DFT results

| crystal | space group | case | theory | remark | result |
|---|---|---|---|---|---|
| tetragonal (P42/nmc) phase of Hf0.75Zr0.25O2 doped with La on 6.25% of cation sites, with 1.56% of the O sites vacant for charge compensation | - | fully relaxed Hf23Zr7La2O63 supercell, one special quasi-random structure | DFT-LDA | not checked against measurements; the tetragonal cell is distorted, and is tetragonal only on average | min(apc, bpc, cpc) 5.068 Å; intermediate edge length of the pseudocubic cell 5.074 Å; max(apc, bpc, cpc) 5.102 Å |
| amorphous SiO2 with 4.1 OH per nm² | - | reaction C3H9OSi* + H* → C3H10OSi at a full inhibitor layer of (diethylamino)trimethylsilane (bound by SiMe3(NEt2) + H* → SiC3H9* + C4H11N; 2.8 per nm²), 1.45 nm² cell | transition-state theory on rev-vdW-DF2//r2SCAN+rVV10 | r2SCAN+rVV10 missed its lab check on layers' densities and losses; a lower path may exist; an unconfirmed saddle; one patch of a glass that a learned potential made; the loss may only thin the layer; the slab has a lower form; with estimated vibrations | lg(r_net / s⁻¹) per site, competing pathways excluded, T = 150 °C -3.8; lg(r_net / s⁻¹) per site, competing pathways excluded, T = 250 °C -0.4; lg(r_net / s⁻¹) per site, competing pathways excluded, T = 350 °C 1.8; lg(r_net / s⁻¹) per site, competing pathways excluded, T = 450 °C 3.4 |
| clean TiN(100) | - | reaction C4H12NSi* + H2O → C4H13NOSi + H* at a full inhibitor layer of bis(dimethylamino)dimethylsilane (bound by SiMe2(NMe2)2 → SiC4H12N* + C2H6N*; 1.1 per nm²), in-plane cell area 1.78 nm² | optB88-vdW//r2SCAN+rVV10 | r2SCAN+rVV10 missed its lab check on layers' densities and losses; from a constrained structure, not a true saddle; its electronic state is in doubt | ETS relative to the separated reactants 1.73 eV |
| wurtzite beryllium oxide | P63mc | Ru at an interstitial site | DD-RSH-CAM | a lower state may be missing; less sure for a partly filled d or f shell; an unsure finite-size correction; the carriers may be the host's own; a charge may not be stable; the host's gap may be too wide; this method missed its lab check | (5+/4+) level relative to the valence band maximum 0.79 eV; (5+/4+) level's depth below the conduction band minimum 10.88 eV |
| AlCl2/W(110) | - | - | rev-vdW-DF2 | a pose with a barely broken bond is lower; some starts fell apart, so it may be short-lived | smallest bond length between Al of the adsorbate and W of the surface 2.55 Å; smallest bond length between Cl of the adsorbate and W of the surface 2.62 Å; max. Al-Cl bond length (adsorbate) 2.29 Å |
| Al3Nb | I4/mmm | Nb on Al's site, the 4d Al site, D022 structure | LAK + defect scattering theory | not checked against measurements; only the initial slope, as a whole at.% may add far less; may not be converged with the cell's size | Tr(Δρ0)/(3c) (c → 0) 105 μΩ cm per at.% |
| amorphous InGaZnO4 | - | Zn atom (with a share of the trapped electrons; neighbours O at 1.87 and 2.07 Å; H at 2.20 Å; nearest metal Ga at 2.32 Å; 1.87 Å from the defect) at an O vacancy holding one H (charge -1; as H on metal; the missing O was bonded to 1 Ga and 2 Zn; nearest metals Zn at 1.9 Å, Ga at 2.0 Å, Zn at 2.1 Å, Ga at 2.6 Å and Zn at 2.9 Å) | LAK ΔSCF on r2SCAN geometries | not checked against measurements; a learned potential made the glass; metals trap two of the electrons, and in HSE06 such forms are almost never as stable as charge +1; includes a lasting rearrangement of the glass; without the cell's charged background, about 0.2 eV higher per unit of positive charge | Zn 2p core-level shift (CLS) from the mean Zn binding energy in the pristine film 0.40 eV |
| titanium–nickel neutral-atom pair in isolation | - | lowest electronic state found, unrestricted calculation | scalar-relativistic MP2 | unlike r2SCAN's | net number of unpaired electrons at 1.5 Å 0.00; net number of unpaired electrons at 1.6 Å 0.00 |
| aqueous conversion of [Cu(NO3)(OH)(H2O)3] (square pyramidal, doublet, ligand bound by 1 O) to [Cu(NO3)(OH)(H2O)4] (octahedral, doublet, ligand bound by 1 O) | - | balanced by liquid water; ligand, in any protonation state: nitrate | ωB97M-V/SMD//B3LYP-D4 with no outer waters | not checked against measurements | standard Gibbs free energy change at 25 °C 10.6 kJ/mol |
| bromine–cesium neutral-atom pair in isolation | - | lowest state found, referenced to the free atoms | scalar-relativistic PBE0 | not checked against measurements | V(r = 0.7 Å) 952.8 eV; V(r = 0.8 Å) 580.7 eV; V(r = 0.9 Å) 368.7 eV; V(r = 1 Å) 245.0 eV; V(r = 1.1 Å) 167.9 eV; V(r = 1.2 Å) 117.0 eV |
| reaction RhH(PF3)4(g) + 2 SiH3Cl(g) → RhSi(s) + 4 PF3(g) + SiCl2(g) + 7/2 H2(g) | - | - | optB88-vdW//rev-vdW-DF2 | this method missed its lab check, putting depositions too far uphill | electronic energy change of the reaction, ΔE 1.54 eV; ΔrG at 200 °C, pi = 1 bar for every gas -2.49 eV; ΔrG at 300 °C, pi = 1 bar for every gas -3.24 eV; ΔrG at 400 °C, pi = 1 bar for every gas -3.99 eV |
| niobium disilicide | P6222 | C substituting for Si | RPBE | not checked against measurements | formation energy relative to the most stable C site in the extreme Nb-rich limit, where a native defect has zero formation energy 0.00 eV; formation energy relative to the most stable C site in the extreme Si-rich limit, where a native defect has zero formation energy 1.90 eV; relative formation energy of C (most stable site = 0) at chemical potentials midway between the two limits 0.44 eV |
| monoclinic hafnia | P21/c | Si substituting for Hf neighboring N substituting for O, C1-symmetric defect at the 3-fold O site, q = +3 | r2SCAN meta-GGA | - | mean separation of the defect's nitrogen atom from 2 neighbouring oxygen atoms 1.437 Å; mean separation of the defect's silicon atom from 3 neighbouring oxygen atoms 1.742 Å; total spin magnetic moment 0 μB |
| ionizing collision of an electron with a free SiF2BrI molecule producing SiFBrI + F⁺ + 2e | - | - | CCSD(T)//ωB97X-D3(BJ) | not checked against measurements | thermochemical threshold at 0 K 23.91 eV |
| solid Si6Cl12 (SMILES Cl[Si]1(Cl)[Si](Cl)(Cl)[Si](Cl)(Cl)[Si](Cl)(Cl)[Si](Cl)(Cl)[Si]1(Cl)Cl) | - | C2/c molecular crystal with 2 formula units in the primitive unit cell | r2SCAN+rVV10//rev-vdW-DF2 | the same calculation in rev-vdW-DF2 missed its lab check on differences between like compounds | static energy of sublimation ΔE_sub, phonons and molecular vibrations excluded 106.4 kJ/mol; latent heat of sublimation at 298 K 101.4 kJ/mol |
| clean Ge(001)-(2×1) | - | reaction AsH3(g) → AsH2* + H* (dissociative adsorption; AsH2 goes to the Si atom and H to the Ge atom) at the two atoms of one dimer (bare Ge and bare Si), in-plane supercell area 2.56 nm² | transition-state theory on rev-vdW-DF2//r2SCAN+rVV10 | r2SCAN+rVV10 missed its lab check on barriers | log rate (base 10, s⁻¹ per free site) with the gas at 1 Torr as the initial state, at 300 °C 2.6; log rate (base 10, s⁻¹ per free site) with the gas at 1 Torr as the initial state, at 400 °C 2.6; log rate (base 10, s⁻¹ per free site) with the gas at 1 Torr as the initial state, at 500 °C 2.6; log k (base 10, s⁻¹) referenced to the adsorbed state, T = 300 °C 7.5; log k (base 10, s⁻¹) referenced to the adsorbed state, T = 400 °C 8.2; log k (base 10, s⁻¹) referenced to the adsorbed state, T = 500 °C 8.8 |
| clean Cu(111) vs. amorphous SiO2 with 4.1 OH/nm² | - | initial uptake of (cyclopentadienyl)tris(dimethylamido)hafnium after the inhibitor butylphosphonic acid (100 Pa; a full layer wherever it stays), at 10 Pa precursor | transition-state theory on r2SCAN+rVV10 (no better than guessing on published processes) | this method missed its lab check on sticking probabilities; first steps on ideal surfaces, not a film's selectivity; one patch of a glass that a learned potential made; the limits are for a further step that takes 1 s or no time; the slab has a lower form; this approach missed its lab check on selectivity; uptake on Cu(111) is rough; uptake on SiO2 is rough | lower estimate of log10 of the relative uptake rate, Cu(111) vs. SiO2, at T = 150 °C -42.2; lower estimate of log10 of the relative uptake rate, Cu(111) vs. SiO2, at T = 250 °C -34.1; lower estimate of log10 of the relative uptake rate, Cu(111) vs. SiO2, at T = 350 °C -28.2; orders of magnitude by which uptake on Cu(111) is faster than on SiO2 at 150 °C, upper limit -8.7; orders of magnitude by which uptake on Cu(111) is faster than on SiO2 at 250 °C, upper limit -6.6; orders of magnitude by which uptake on Cu(111) is faster than on SiO2 at 350 °C, upper limit -5.1 |
| gas-phase dissociation SiH2(tBu) → SiH2 + tBu | - | - | B2GP-PLYP-D3(BJ)//ωB97X-D3(BJ) | not checked against measurements | bond dissociation energy at 0 K 2.39 eV |
| antipolar orthorhombic (Pbca) ZrO2 with In on 3.12% of the cation sites and Ta on 3.12% of the cation sites | - | stress-free, one quasi-random Zr30InTaO64 cell | DFT-LDA | not checked against measurements | min(apc, bpc, cpc) 4.983 Å; intermediate edge length of the pseudocubic cell 5.030 Å; max(apc, bpc, cpc) 5.208 Å |
| CH2N surface species on tetragonal MoSi2(110) with Mo and Si in the outermost layer | - | - | r2SCAN+rVV10//rev-vdW-DF2 | the same calculation in rev-vdW-DF2 missed its lab check | formation energy referenced to gas-phase CH4, NH3 and H2 0.64 eV |
| aluminum | Fm-3m | freestanding NW (wire axis ∥ [111], D = 0.45 nm), 7 atoms/cell | r2SCAN meta-GGA | - | average relaxation-induced bond strain with respect to the ideal as-cut geometry -1.8 %; max. NW cross-sectional width (nucleus to nucleus) 3.3 Å |
| loss of Br⁻ from InBr3 on gas-phase electron attachment to leave neutral InBr2 | - | - | B2GP-PLYP-D3(BJ)//ωB97X-D3(BJ) | not checked against measurements | thermochemical threshold at 0 K -0.12 eV |
| rock salt Al0.67Sc0.33N with compensating vacancies on 4.17% of the cation sites and compensating vacancies on 4.17% of the N sites | - | fully relaxed Al30Sc16N46 supercell, one special quasi-random structure | HSE06 on r2SCAN+rVV10 geometries | the same calculation in r2SCAN+rVV10 missed its lab check | energy difference from the wurtzite phase, E − E_wurtzite 53.3 meV per formula unit |
| C dangling bond (backed by three Si) with added OH near the interface of SiO2 on the polar faces of 4H-SiC | - | 0.9 Å deep in 4H-SiC, interface 2, C-face (000-1) 4H-SiC/SiO2 | r2SCAN meta-GGA | one site in one model; this method missed its lab check | O–H interatomic distance, q = 0 0.971 Å; harmonic O–H stretching wavenumber in charge state 0 3602 cm^-1; fundamental O-H stretch frequency (anharmonic), charge state 0 3381 cm^-1; harmonic O-D stretching-mode wavenumber in the 0 charge state 2623 cm^-1; anharmonic fundamental O–²H stretch wavenumber, charge state 0 2505 cm^-1 |
| decomposition of chemisorbed or physisorbed N2H4 to surface-bound NH2NH and H on Hf/N-terminated HfN(100) | - | - | rev-vdW-DF2 | this method missed its lab check; the program warned about an electronic state; the barrier may be too low, as DFT didn't follow the whole path | barrier height from the adsorbed reactant to the transition state 0.67 eV |
| gaseous HfCp(NMe2)2⁺ | - | singlet, cation of: (cyclopentadienyl)bis(dimethylamido)hafnium | ωB97X-D3(BJ) | - | smallest hafnium–carbon internuclear separation (central atom to ligand) 2.439 Å; longest center-to-ligand Hf–C distance 2.504 Å; smallest hafnium–nitrogen internuclear separation (central atom to ligand) 1.978 Å; longest center-to-ligand Hf–N distance 2.011 Å; lowest value of ∠Cp_cent–Hf–N 112 deg; greatest angle between the Hf–Cp and Hf–N vectors 122 deg |
| bixbyite indium(III) oxide | - | N substituting for O neighboring Ga substituting for In, charge -1, C1 symmetry, local vibrational mode: the only one | r2SCAN meta-GGA | its lab check passed, but had no case like this | harmonic frequency ω 695 cm^-1; ν̃_harm (¹⁴N → ¹⁵N at the defect's N) 677 cm^-1 |
| amorphous ternary oxide containing indium and zinc in a mole ratio of 1 to 3 | - | O atom (bonded to 4 Zn; 2.72 Å from the defect) at interstitial H (charge -1; as H on metal; nearest metals Zn at 1.7 Å, Zn at 1.7 Å, Zn at 2.6 Å, Zn at 2.6 Å and Zn at 2.7 Å) | LAK on r2SCAN geometries | such values missed their lab check; a learned potential made the glass; usually not the lowest form at this charge; the sign means little, as η is near 1 | ¹⁷O quadrupolar coupling constant C_Q -2.29 MHz |
| gaseous AsO2F⁻ | - | doublet, anion of: fluorodioxoarsenic | ωB97X-D3(BJ) | - | zero-point vibrational energy 0.199 eV |
| bare (0001) face of ruthenium | - | (cyclopentadienyl)tris(dimethylamido)hafnium adsorbed on a full inhibitor layer of pivalic acid (bound by tBuCOOH → C5H9O2* + ½ H2; 3.8 per nm²), less one molecule per cell,, in-plane cell area 1.57 nm² | optB88-vdW//r2SCAN+rVV10 | not checked against measurements | molecular adsorption energy, E(surface + molecule) − E(surface) − E(molecule) -0.95 eV |
| clean AlN(10-10) | - | surface Al atom (bonded to 3 N, and to O of the adsorbate; 0.1 Å above the adsorbate-free surface's top heavy atom; one of 2 alike) beside reacted H2O2 (split into O2 (on Al) and 2 × H (on N)), adsorbed at an areal density of 1.08/nm² | r2SCAN+rVV10 | other products may be lower | d_min(Al–N) 1.86 Å; Al-N bond length (max) 1.93 Å; Al–O bond length to the adsorbate 1.77 Å |
| reaction Ni(dmap)* → Ni(CH3N(CH2)CH2CH(CH3)O)* + H* on Ni(111) | - | dmap: 1-dimethylamino-2-propoxide | harmonic transition-state theory on r2SCAN+rVV10//rev-vdW-DF2 | the same calculation in rev-vdW-DF2 missed its lab check on barriers | lg(k_fwd/s⁻¹) at 200 °C 0.8; lg(k_fwd/s⁻¹) at 300 °C 2.8; lg(k_fwd/s⁻¹) at 400 °C 4.3; log10 kb (s⁻¹ per site, unit coverages) at 300 °C 2.8 |